## perovskite BiO3Sr, (100)-oriented surface
r2SCAN+rVV10 results
surface energy: 0.87 J/m2

## Ba4Nb2O9 (P63/m), (0001)-oriented surface
DFT (r2SCAN) results
surface energy: 0.66 J/m2

## Cu2Ga2SSe3 (C2)
Boltzmann equation in r2SCAN+rVV10 results
share of the lattice thermal conductivity that is tunnelling between modes at 300 K by the Boltzmann equation in r2SCAN: 1.25 %
ratio of the best direction's lattice thermal conductivity to the worst's at 300 K by the Boltzmann equation in r2SCAN: 1.14
lattice thermal conductivity in its worst direction at 300 K by the Boltzmann equation in r2SCAN: 7.13 W/(m K)
mean width of the phonons, as a share of their frequency, at 300 K by the Boltzmann equation in r2SCAN: 1.92 %
mean lattice thermal conductivity at 300 K by the Boltzmann equation in r2SCAN: 7.69 W/(m K)

## O12Sb5Y3 (I-43m)
DFT (r2SCAN) results
lattice thermal conductivity in its best direction at 300 K by the Boltzmann equation in r2SCAN: 1.67 W/(m K)

## O15Sr5Ta4 (P-3m1)
DFT (r2SCAN) results
volume: 13.3 Å³/atom

## MgMnTiS4 (Imma)
DFT (r2SCAN) results
calculated band gap: 0.00 eV

## Ba8Nb4O24Ti3 (P-3m1)
r2SCANh results
calculated band gap: 3.26 eV

## Ge4SeS3 (P-1)
r2SCAN+rVV10 results
lattice thermal conductivity along a at 300 K by the Boltzmann equation in r2SCAN: 5.07 W/(m K)
lattice thermal conductivity along b at 300 K by the Boltzmann equation in r2SCAN: 4.97 W/(m K)
lattice thermal conductivity along c at 300 K by the Boltzmann equation in r2SCAN: 1.99 W/(m K)
free path beyond which half of the heat is carried at 300 K by the Boltzmann equation in r2SCAN: 32.1 nm
mean lattice thermal conductivity with one isotope of each element at 300 K by the Boltzmann equation in r2SCAN: 4.21 W/(m K)
share of the heat-carrying phonons' scattering that is by four-phonon collisions at 300 K by the Boltzmann equation in r2SCAN: 9.1 %

## Bi2Ca (Cmcm), (150)-oriented surface
r2SCAN+rVV10 results
surface energy: 0.63 J/m2

## Ba2GaGeN (P21/m)
r2SCAN+rVV10 results
bulk modulus: 46 GPa

## LaNi2Si2 (P4/nmm)
DFT (r2SCAN) results
shear modulus: 63 GPa
Young's modulus: 163 GPa

## AlC2SnZr4 (P-6m2)
DFT (r2SCAN) results
density: 6.26 g/cm³
energy above competing phases: 33 meV/atom
cohesive energy: 6.42 eV/atom
states at Fermi level: 0.31 per eV per atom

## Al2Mg2Te5 (P-3m1)
hybrid DFT (HSE06) results
calculated band gap: 1.44 eV

## CaGe2Ni (Cmcm)
phonons alone in r2SCAN, at 300 K results
mean free path of electrons at 300 K in r2SCAN: 6.5 nm

## Gd4AsSe3 (I4/mmm)
hybrid DFT (HSE06) results
calculated band gap: 0.00 eV

## spinel nickel orthogermanate
Boltzmann equation in r2SCAN+U results
remark: without scattering by spins
ratio of the best direction's lattice thermal conductivity to the worst's at 600 K by the Boltzmann equation in r2SCAN+U: 1.00
lattice thermal conductivity in its worst direction at 600 K by the Boltzmann equation in r2SCAN+U: 16.27 W/(m K)
mean lattice thermal conductivity in r2SCAN+U at 600 K: 16.27 W/(m K)

## dirubidium sulfide (Rb2S) (Pnma)
DFT (r2SCAN) results
net magnetic moment: 0.00 μB/atom

## Cu2In2MgS5 (C2221)
at 0 K, r2SCAN results
largest clamped Pockels coefficient r: 1.63 pm/V
clamped n³r in the best direction: 32.3 pm/V
largest clamped n³r over the permittivity along the field: 3.28 pm/V

## SmCrO3 (Pnma)
Boltzmann equation in r2SCAN+U results
share of the lattice thermal conductivity that is tunnelling between modes at 300 K by the Boltzmann equation in r2SCAN+U: 3.64 %
mean width of the phonons, as a share of their frequency, at 300 K by the Boltzmann equation in r2SCAN+U: 1.50 %

## zinc-blende AlAs (F-43m), temperature: 300, mass of: As, mass: 35.6
Boltzmann equation in r2SCAN, with As's mass set to 35.6 results
mean lattice thermal conductivity at 300 K by the Boltzmann equation in r2SCAN, with one element's mass changed: 92.10 W/(m K)
lattice thermal conductivity in its best direction at 300 K by the Boltzmann equation in r2SCAN, with one element's mass changed: 92.10 W/(m K)
lattice thermal conductivity in its worst direction at 300 K by the Boltzmann equation in r2SCAN, with one element's mass changed: 92.10 W/(m K)
ratio of the best direction's lattice thermal conductivity to the worst's at 300 K by the Boltzmann equation in r2SCAN, with one element's mass changed: 1.00
mean lattice thermal conductivity with one isotope of each element at 300 K by the Boltzmann equation in r2SCAN, with one element's mass changed: 92.10 W/(m K)
mean width of the phonons, as a share of their frequency, at 300 K by the Boltzmann equation in r2SCAN, with one element's mass changed: 0.36 %

## Rb2NiAuO4 (Amm2)
DFT (r2SCAN) results
net magnetic moment: 0.00 μB/atom

## NiC2O4 (P21/c)
Boltzmann equation in r2SCAN+U results
share of the lattice thermal conductivity that is tunnelling between modes at 300 K by the Boltzmann equation in r2SCAN+U: 3.00 %
mean width of the phonons, as a share of their frequency, in r2SCAN+U at 300 K: 1.6 %

## As2In2Sr (P63/mmc), (10-10)-oriented surface
r2SCAN+rVV10 results
work function: 3.40 eV

## Ba2TeF2 (I4/mmm)
a photodiode's simulation (drift-diffusion, with HSE06's gap and AMSET on r2SCAN's bands) results
photodiode bandwidth: 0.70 GHz
bandwidth-efficiency product: 0.70 GHz
saturation current density: 56.1 A/cm²
quantum efficiency at 193 nm: 100 %